Simulation summary

According to DFT (PBE), CoNiCu (#156) has a magnetization M of 0.7 μB/atom.
At the DFT (PBE) level, Mn2Fe3PdNi4 (P4mm) shows a magnetization M of 1.8 μB/atom.
According to DFT (PBE), MgLa2CrO6 (#148) has a magnetization M of 0.2 μB/atom.
According to rSCAN, CrSb (#194) (lattice fixed to that of CrAs) has a magnetization M of 1.2 μB/atom.